1. WTi2VO8 (Cmmm): r²SCAN (remark: not the ground state) length of lattice vector a 6.523 Å, cell parameter along the b axis 6.603 Å, lattice constant c 5.940 Å
2. monoclinic YbH2O2Cl (P21/m, no. 11), hafnium substitutional on ytterbium (Hf_Yb), 12.5% Hf-doped: r²SCAN (remark: doubtful) density of states within about 0.4 eV of the Fermi energy 1.873 states/eV per atom
3. alpha-Li2O, rhenium substitutional on lithium (Re_Li), 2.5% Re-doped: r²SCAN calculated E_LUMO − E_HOMO 0.701 eV
4. B11 TiAg (P4/nmm, no. 129), hafnium substitutional on titanium (Hf_Ti), site fraction 1/16: PBEsol substitution energy E_sub 0.08 eV
5. M'-LuTaO4, cerium substitutional on lutetium (Ce_Lu), site fraction 1/4: BEEF-vdW M_tot per cell 1 μB, maximum atom-resolved spin moment 0.926 μB
6. tetragonal AgCu4(001) surface (P4/nmm, no. 129), 17.1 Å slab: HSE12s (remark: doubtful) vacuum work function 4.35 eV
7. trigonal RuIr2Co2(10-10) surface (P-3m1, no. 164), 6.9 Å slab: PBEsol vacuum work function 4.83 eV
8. monoclinic MgScZn3 (P21/m, no. 11), neutral magnesium-on-zinc antisite defect (Mg_Zn) (3-fold site), 40-site supercell: HSE12 density of states within about 0.4 eV of the Fermi energy 0.344 states/eV per atom